the LaYNiPd (011) surface [Amm2] (La termination above Ni) was studied in r2SCAN, where its work function equals 2.2 eV.
the FeSi64 (100) surface [P-43m] (Si (out of 8 Si) termination above 8 Si, 8 Si, 8 Si, 8 Si, 8 Si and 8 Si) was studied in r2SCAN, where its work function equals 4.9 eV.
Within r2SCAN, the C15 Laves phase BaRh2 (111) surface (Ba termination above 3 Rh) is found to have a work function of 1.6 eV.
Within r2SCAN, the TaNiB (110) surface [Cmcm] (Ta termination above Ni) is found to have a work function of 4.0 eV.
the ScZrN2 (110) surface [P4/mmm] (ScZrN2 termination above ScZrN2) was studied in r2SCAN, where its work function equals 2.0 eV.
the Ca3YV4O12 (100) surface [Pm] (2 O termination above O, CaYV2, O, 2 O, 2 O and O) was studied in r2SCAN, where its work function equals 3.7 eV.
Within r2SCAN, the (001) surface of Ba2Mn3Sb2O2 [I4/mmm] (ending in half a plane of Ba over Sb) is found to have a work function of 1.3 eV.
the Fe2Co2Ge (10-11) surface [R-3m] (Ge termination above Fe) was studied in r2SCAN, where its work function equals 4.6 eV.
Within r2SCAN, the gamma′-Fe3PtN (111) surface (half a layer of N termination above Fe3Pt) is found to have a work function of 5.3 eV.
the Sc3HfCo4 (010) surface [Pmmm] (Sc2Co2 termination above ScHfCo2) was studied in r2SCAN, where its work function equals 4.1 eV.
Within r2SCAN, the (111) surface of antiperovskite Ti3InC [Pm-3m] (ending in half a plane of C over Ti3In) is found to have a work function of 4.7 eV.
the PdRhO2 (01-12) surface [R-3m] (O termination above PdRh) was studied in r2SCAN, where its work function equals 4.7 eV.